Computed values

Pd2Ga on 4H-SiC(000-1) by r²SCAN => interface energy E_int 1.50 J/m²
ScRe2/AlGaN2(10-10) interface by r²SCAN => interface energy E_int 0.95 J/m²
Pt on BeTe(110) by r²SCAN => interface energy E_int -0.54 J/m²
HfGa2/6H-SiC(0001) interface by r²SCAN => interface energy E_int 1.91 J/m²